DFT results

We ran transition-state theory on rev-vdW-DF2//r2SCAN+rVV10 on the reaction HfCl4 → HfCl3* + Cl* at a full inhibitor layer of butyltrihydroxysilane (bound by Si(nBu)(OH)3 + OH* → SiC4H11O3* + H2O; 4.2 per nm²), less one molecule per cell, on amorphous HfO2 with 6.7 OH per nm² (1.19 nm² cell, gas at 10 Pa) (remark: not checked against measurements; from a constrained structure, not a true saddle; one patch of a glass that a learned potential made; the inhibitors move aside, over an unknown barrier; the reference layer relaxed to a lower form; the top may be a constrained point on the way into the layer; with estimated vibrations) and found that its log10 of the rate constant from the adsorbed state in s⁻¹ at 250 °C is 4.8.

When the reaction MoOCl4 → MoOCl4* (with its Mo=O added across a bond of the surface's Si, which opens) on fluorine-functionalized amorphous SiO2 at a coverage of 4.1 F/nm² (1.45 nm² surface unit cell, gas-phase pressure of 10 Pa) is calculated with transition-state theory on HSE06-D3(BJ)//r2SCAN+rVV10 (remark: r2SCAN+rVV10 missed its lab check on sticking probabilities; a higher saddle may lie on the way; one patch of a glass that a learned potential made; the slab has a lower form; with estimated vibrations), the log10 of the rate constant from the adsorbed state in s⁻¹ at 250 °C is -3.4.